Computed values

With HSE06, we obtain for MnPt4CoNi3 (Imm2) (+2% biaxial strain in the (001) plane) a density of states within about 0.2 eV of the Fermi level of 0.410 states/eV per atom, a spin polarisation near the Fermi level of -18.02 % and a largest spin moment on one atom of 4.167 μB.
With LDA, we obtain for Mg3Pd3P4 (P-43m, no. 215) (remark: doubtful) a density of states within about 0.2 eV of the Fermi level of 0.445 states/eV per atom.
With HSE06, we obtain for Hf2Ni3CuAl2 (P3m1, no. 156) a density of states within about 0.2 eV of the Fermi level of 0.242 states/eV per atom.
Calculations on Sn3S3Se2Te (P3m1, no. 156) with r2SCAN+D3(BJ) yield a density of states within about 0.2 eV of the Fermi level of 0.152 states/eV per atom.
Calculations on Mn2B (I4/mcm) (+3% biaxial strain in the (001) plane) with r2SCAN yield a density of states within about 0.2 eV of the Fermi level of 0.770 states/eV per atom, an energy relative to the unstrained cell of 28.67 meV/atom and a mean in-plane stress, positive in tension of 17.90 GPa.
With PBEsol, we obtain for CaCu4In2Sn (R-3m) a density of states within about 0.2 eV of the Fermi level of 0.395 states/eV per atom.
With PBEsol, we obtain for SrAuGe2 (Cmcm) a density of states within about 0.2 eV of the Fermi level of 0.385 states/eV per atom.
With r2SCAN, we obtain for inverse Heusler Mn2CoSi (remark: doubtful) a density of states within about 0.2 eV of the Fermi level of 0.455 states/eV per atom, a mean Fermi velocity of 2.638 10⁵ m/s, a spin polarisation near the Fermi level of 100 %, a shear modulus (Hill average) of 117.1 GPa, a Young's modulus (Hill average) of 284.3 GPa and an elastic constant C11 of 288.6 GPa.
Calculations on W2ZnC (R-3m, no. 166) with LDA yield a density of states within about 0.2 eV of the Fermi level of 0.475 states/eV per atom and a mean Fermi velocity of 4.088 10⁵ m/s.
Calculations on V7Co (Pm-3, no. 200) with HSE06 yield a density of states within about 0.2 eV of the Fermi level of 0.621 states/eV per atom.
Calculations on Zr2InN (P63/mmc) (+2.25% shear strain between [0001] and [1-100]) with PBEsol yield a density of states within about 0.2 eV of the Fermi level of 0.410 states/eV per atom, an energy relative to the unstrained cell of 2.512 meV/atom and a shear stress of 2.107 GPa.
Calculations on Ti3Mo5 (P4/mmm, no. 123) with LDA yield a density of states within about 0.2 eV of the Fermi level of 1.063 states/eV per atom.